Calculated properties

Calculations on TiMo2NiP4 (space group P-3m1) with r²SCAN yield a size of the Mo NMR quadrupolar coupling CQ of 2.25 MHz, a highest nuclear quadrupole resonance frequency of molybdenum of 0.676 MHz, an EFG tensor eigenvalue Vzz for Ni of -2.01 ×10²¹ V/m², an electric field gradient asymmetry η at the nickel nucleus of 0.00, a size of the Ni NMR quadrupolar coupling CQ of 7.89 MHz and a highest nuclear quadrupole resonance frequency of nickel of 3.94 MHz.
Calculations on K2PbI4 (space group Cmmm) with r2SCAN+rVV10 yield a density-of-states mass of conduction electrons of 1.9 mₑ, an electron effective density of states (Nc) at room temperature of 6.8e+19 cm^-3, an energy difference between the first and second conduction bands of 0.66 eV, a hole effective mass of 2.5 mₑ, an effective hole mass for density of states calculations of 8.4 mₑ and an effective density of states at the valence band edge at room temperature of 6.1e+20 cm^-3.
With r2SCAN+rVV10, we obtain for CaLa3Y2Te6 (space group C2/m) a V/N of 31.6 A^3/atom.
Calculations on dicalcium nitride (space group Fd-3m) with r²SCAN yield a calculated Eg of 0.00 eV.
With r²SCAN, we obtain for Pd2Pt6Al (space group P4_2/mnm) a size of the Al NMR quadrupolar coupling CQ of 0.997 MHz and a highest nuclear quadrupole resonance frequency of aluminum of 0.299 MHz.
Calculations on Ba(O2)3 (space group C2/c) with r²SCAN yield a largest spin magnetic moment in an atom-centered sphere of 0.46 μ_B, a mean spin-splitting energy over the uppermost 1 eV of the occupied bands of 0.028 eV, a mean spin-splitting energy over the first 1 eV of the unoccupied bands of 0.060 eV and an energy difference E_non-AM − EAM between the most stable non-altermagnetic and altermagnetic orders of 1.1 meV per magnetic atom.
Calculations on KSrMnBr5 (space group C2/c) with r2SCAN+U+rVV10 yield a V/N of 36.1 A^3/atom.
Calculations on ordered K0.75Li0.25Si (space group Pnma) with HSE06 yield a calculated minimum direct band gap of 2.14 eV and a calculated band gap with SOC of 2.14 eV.
Calculations on Mg6Pd2Pt (space group P-3m1) with r²SCAN yield a color coordinate L* of 85, a color coordinate a* of 1, a CIELAB yellow-blue coordinate b* of 5 and a CIELAB chroma of 5.
With r²SCAN, we obtain for RbLaPdO3 (space group C2/m) a ΔHf of -2.16 eV/atom.
With r²SCAN, we obtain for SrRuIrGe2 (space group I-4m2) a free-carrier plasma energy without interband screening of 3.71 eV, a minimum principal-axis bare plasma energy ħω_p,min of 3.21 eV, a lowest plasmon excitation energy of 14.41 eV, a total solar absorptance of an opaque surface of 54 %, a luminous transmittance T_lum for a 10 nm thin film of 34 % and a width of the photon-energy range with hyperbolic dispersion of 0.00 eV.
With r²SCAN, we obtain for Rb2PaW3O12 (space group R-3m) a Pa 6d PDOS at EF (states/eV/Pa atom) of 0.042, a Pa 5f PDOS at EF (states/eV/Pa atom) of 0.76, a W 5d PDOS at EF (states/eV/W atom) of 1.37 and an O 2p PDOS at EF (states/eV/O atom) of 0.096.
With r²SCAN, we obtain for Sr2Cu3ZnAs4 (space group P-4m2) an ε2 at 3 eV excluding the intraband (Drude) term of 15 and an ε2 at 5 eV excluding the intraband (Drude) term of 8.7.
Calculations on KPbTbCl6 (space group P-31c) with r2SCAN+rVV10 yield a minimum Tb–Cl interatomic distance of 2.65 angstrom, a minimum Pb–Cl interatomic distance of 2.89 angstrom and a minimum K–Cl interatomic distance of 3.10 angstrom.
Calculations on C6H4CuN2O10 (space group C2/c) with r2SCAN+U+rVV10 yield an E_hull of 459 meV/atom and a crystal density of 2.47 g/cm³.
With r²SCAN, we obtain for ordered Hf0.75Ti0.25O2 (space group I-42m) an average QTAIM atomic volume of Hf of 9.7 Å3, an average QTAIM atomic volume of Ti of 7.2 Å3 and an average QTAIM atomic volume of O of 11.8 Å3.